| Compound | Symmetry | Functional | Result |
|---|---|---|---|
| Hf3Rh2C2 | I4/mmm | r2SCAN meta-GGA | states at Fermi level with spin-orbit coupling 0.19 per eV per atom; cohesive energy with spin-orbit coupling 7.23 eV/atom |
| CsPaSe2 | P21/m | r2SCAN+rVV10 | states at Fermi level with spin-orbit coupling 0.55 per eV per atom |
| Fe5IrPt4 | Pmmm, No. 47 | r2SCAN meta-GGA | states at Fermi level with spin-orbit coupling 0.41 per eV per atom; cohesive energy with spin-orbit coupling 5.29 eV/atom |
| Hf2CoSi2 | P4/mbm | r2SCAN meta-GGA | states at Fermi level with spin-orbit coupling 0.10 per eV per atom; cohesive energy with spin-orbit coupling 5.94 eV/atom |
| SrIrSi | Cmce, No. 64 | r2SCAN meta-GGA | states at Fermi level with spin-orbit coupling 0.29 per eV per atom |
| Ba2SnTeS5 | Cmc21, No. 36 | r2SCAN+rVV10 | states at Fermi level with spin-orbit coupling 0.11 per eV per atom |
| LaPtGe2 | Cmcm, No. 63 | r2SCAN meta-GGA | states at Fermi level with spin-orbit coupling 0.34 per eV per atom |
| CrTh2N3 | Immm, No. 71 | r2SCAN meta-GGA | states at Fermi level with spin-orbit coupling 0.12 per eV per atom |